First-principles data

La₃IrGa₃Sn₂ (space group P-62m, hexagonal) was studied in r2SCAN, where its absorptive part of the interband relative permittivity at 3 eV equals 19 and its absorptive part of the interband relative permittivity at 5 eV equals 8.2.

Zr₂VIr₃ (space group P6₃/mmc, hexagonal) was studied in r2SCAN, where its absorptive part of the interband relative permittivity at 0.5 eV equals 71, its absorptive part of the interband relative permittivity at 0.75 eV equals 41, its absorptive part of the interband relative permittivity at 1 eV equals 34, its absorptive part of the interband relative permittivity at 1.25 eV equals 33, its absorptive part of the interband relative permittivity at 1.5 eV equals 38 and its absorptive part of the interband relative permittivity at 2 eV equals 34.

Within r2SCAN, TaNbFe₂ (space group P4/mmm, tetragonal) is found to have an absorptive part of the interband relative permittivity at 0.5 eV of 28, an absorptive part of the interband relative permittivity at 0.75 eV of 27, an absorptive part of the interband relative permittivity at 1 eV of 33, an absorptive part of the interband relative permittivity at 1.25 eV of 37, an absorptive part of the interband relative permittivity at 1.5 eV of 30 and an absorptive part of the interband relative permittivity at 2 eV of 22.

La₂IrAu (space group R-3m, rhombohedral) was studied in r2SCAN, where its absorptive part of the interband relative permittivity at 3 eV equals 13 and its absorptive part of the interband relative permittivity at 5 eV equals 6.9.

La2Pt6InB (space group R-3m) was studied in r2SCAN, where its absorptive part of the interband relative permittivity at 3 eV equals 13 and its absorptive part of the interband relative permittivity at 5 eV equals 8.7.

Ni₂SnTe (space group P-6m2, hexagonal) was studied in r2SCAN, where its absorptive part of the interband relative permittivity at 3 eV equals 16 and its absorptive part of the interband relative permittivity at 5 eV equals 10.

Within r2SCAN, LaRhPdIn (space group P-6m2) is found to have an absorptive part of the interband relative permittivity at 3 eV of 9.3 and an absorptive part of the interband relative permittivity at 5 eV of 6.7.

Within r2SCAN, BaLaIn (space group P4/nmm, tetragonal) is found to have an absorptive part of the interband relative permittivity at 3 eV of 6.0 and an absorptive part of the interband relative permittivity at 5 eV of 5.4.

Within r2SCAN, La₂Ag₃Ga (space group Pmm2, orthorhombic) is found to have an absorptive part of the interband relative permittivity at 3 eV of 6.8 and an absorptive part of the interband relative permittivity at 5 eV of 6.1.

ThCo5 (space group P6/mmm) was studied in r2SCAN, where its absorptive part of the interband relative permittivity at 3 eV equals 14 and its absorptive part of the interband relative permittivity at 5 eV equals 8.7.

Within r2SCAN, Li₂RhPtCd₂In₂ (space group P-4m2, tetragonal) is found to have an absorptive part of the interband relative permittivity at 0.5 eV of 42, an absorptive part of the interband relative permittivity at 0.75 eV of 21, an absorptive part of the interband relative permittivity at 1 eV of 16, an absorptive part of the interband relative permittivity at 1.25 eV of 9.2, an absorptive part of the interband relative permittivity at 1.5 eV of 5.4 and an absorptive part of the interband relative permittivity at 2 eV of 6.2.

Within r2SCAN, Sr₃Mg₅Zn₆ (space group Immm, orthorhombic) is found to have an absorptive part of the interband relative permittivity at 0.5 eV of 81, an absorptive part of the interband relative permittivity at 0.75 eV of 50, an absorptive part of the interband relative permittivity at 1 eV of 37, an absorptive part of the interband relative permittivity at 1.25 eV of 30, an absorptive part of the interband relative permittivity at 1.5 eV of 26 and an absorptive part of the interband relative permittivity at 2 eV of 15.

Within r2SCAN, CaAuZn2Sn (space group I4mm) is found to have an absorptive part of the interband relative permittivity at 0.5 eV of 21, an absorptive part of the interband relative permittivity at 0.75 eV of 17, an absorptive part of the interband relative permittivity at 1 eV of 8.9, an absorptive part of the interband relative permittivity at 1.25 eV of 8.1, an absorptive part of the interband relative permittivity at 1.5 eV of 15 and an absorptive part of the interband relative permittivity at 2 eV of 21.

Within r²SCAN+rVV10, C20H20AsF6O4S12 (space group P-1) is found to have an absorptive part of the interband relative permittivity at 3 eV of 1.9 and an absorptive part of the interband relative permittivity at 5 eV of 1.6.

Within r2SCAN, GaZr₆N₄ (space group Cmcm, orthorhombic) is found to have an absorptive part of the interband relative permittivity at 0.5 eV of 64, an absorptive part of the interband relative permittivity at 0.75 eV of 46, an absorptive part of the interband relative permittivity at 1 eV of 37, an absorptive part of the interband relative permittivity at 1.25 eV of 30, an absorptive part of the interband relative permittivity at 1.5 eV of 27 and an absorptive part of the interband relative permittivity at 2 eV of 16.

La5AgGa4 (space group P4/mmm) was studied in r2SCAN, where its absorptive part of the interband relative permittivity at 0.5 eV equals 36, its absorptive part of the interband relative permittivity at 0.75 eV equals 43, its absorptive part of the interband relative permittivity at 1 eV equals 49, its absorptive part of the interband relative permittivity at 1.25 eV equals 49, its absorptive part of the interband relative permittivity at 1.5 eV equals 34 and its absorptive part of the interband relative permittivity at 2 eV equals 22.

Within r2SCAN, Heusler Ru₂FeSi is found to have an absorptive part of the interband relative permittivity at 0.5 eV of 25, an absorptive part of the interband relative permittivity at 0.75 eV of 13, an absorptive part of the interband relative permittivity at 1 eV of 18, an absorptive part of the interband relative permittivity at 1.25 eV of 16, an absorptive part of the interband relative permittivity at 1.5 eV of 14 and an absorptive part of the interband relative permittivity at 2 eV of 26.

Within r2SCAN, Hf₂AsP (space group P6₃/mmc, hexagonal) is found to have an absorptive part of the interband relative permittivity at 0.5 eV of 50, an absorptive part of the interband relative permittivity at 0.75 eV of 40, an absorptive part of the interband relative permittivity at 1 eV of 34, an absorptive part of the interband relative permittivity at 1.25 eV of 29, an absorptive part of the interband relative permittivity at 1.5 eV of 25 and an absorptive part of the interband relative permittivity at 2 eV of 15.

MnAg₃Au₄ (space group I4/mmm, tetragonal) was studied in r2SCAN, where its absorptive part of the interband relative permittivity at 3 eV equals 7.8 and its absorptive part of the interband relative permittivity at 5 eV equals 4.7.

Within r2SCAN, Rh2AuAl3 (space group P4/mmm) is found to have an absorptive part of the interband relative permittivity at 3 eV of 9.3 and an absorptive part of the interband relative permittivity at 5 eV of 5.5.

Within r²SCAN+rVV10, Sb(SO4)2 (space group P-3m1) is found to have an absorptive part of the interband relative permittivity at 3 eV of 0.20 and an absorptive part of the interband relative permittivity at 5 eV of 2.7.

Within r2SCAN, Pd₂Cu₃ (space group P4/mmm, tetragonal) is found to have an absorptive part of the interband relative permittivity at 3 eV of 9.3 and an absorptive part of the interband relative permittivity at 5 eV of 5.6.

Y2Pd4CuP3 (space group P-4m2) was studied in r2SCAN, where its absorptive part of the interband relative permittivity at 3 eV equals 11 and its absorptive part of the interband relative permittivity at 5 eV equals 6.3.

Within r2SCAN, MnFe6Ge (space group P-6m2) is found to have an absorptive part of the interband relative permittivity at 3 eV of 15 and an absorptive part of the interband relative permittivity at 5 eV of 8.1.

ScMgInSn (space group Pmmm, orthorhombic) was studied in r2SCAN, where its absorptive part of the interband relative permittivity at 3 eV equals 13 and its absorptive part of the interband relative permittivity at 5 eV equals 7.9.

Within r2SCAN, MgIrPdIn (space group F-43m, cubic) is found to have an absorptive part of the interband relative permittivity at 3 eV of 7.8 and an absorptive part of the interband relative permittivity at 5 eV of 6.2.

Ti₄WC₅ (space group R-3m, rhombohedral) was studied in r2SCAN, where its absorptive part of the interband relative permittivity at 0.5 eV equals 42, its absorptive part of the interband relative permittivity at 0.75 eV equals 74, its absorptive part of the interband relative permittivity at 1 eV equals 32, its absorptive part of the interband relative permittivity at 1.25 eV equals 21, its absorptive part of the interband relative permittivity at 1.5 eV equals 15 and its absorptive part of the interband relative permittivity at 2 eV equals 12.

Within r2SCAN, Ca₂Cu₄AuGe₃ (space group P-4m2, tetragonal) is found to have an absorptive part of the interband relative permittivity at 3 eV of 7.3 and an absorptive part of the interband relative permittivity at 5 eV of 6.2.

Within r2SCAN, Sc₆SiSe₂S₃ (space group C2/m, monoclinic) is found to have an absorptive part of the interband relative permittivity at 0.5 eV of 60, an absorptive part of the interband relative permittivity at 0.75 eV of 22, an absorptive part of the interband relative permittivity at 1 eV of 7.9, an absorptive part of the interband relative permittivity at 1.25 eV of 4.5, an absorptive part of the interband relative permittivity at 1.5 eV of 3.5 and an absorptive part of the interband relative permittivity at 2 eV of 5.4.

Within r2SCAN, MgRhCu₂ (space group F-43m, cubic) is found to have an absorptive part of the interband relative permittivity at 0.5 eV of 41, an absorptive part of the interband relative permittivity at 0.75 eV of 31, an absorptive part of the interband relative permittivity at 1 eV of 30, an absorptive part of the interband relative permittivity at 1.25 eV of 28, an absorptive part of the interband relative permittivity at 1.5 eV of 25 and an absorptive part of the interband relative permittivity at 2 eV of 15.

Y3As2 (space group P-3m1) was studied in r²SCAN+rVV10, where its absorptive part of the interband relative permittivity at 3 eV equals 7.2 and its absorptive part of the interband relative permittivity at 5 eV equals 8.3.

Ca2CuZn2Sb3 (space group P63/mmc) was studied in r²SCAN+rVV10, where its absorptive part of the interband relative permittivity at 3 eV equals 22 and its absorptive part of the interband relative permittivity at 5 eV equals 9.6.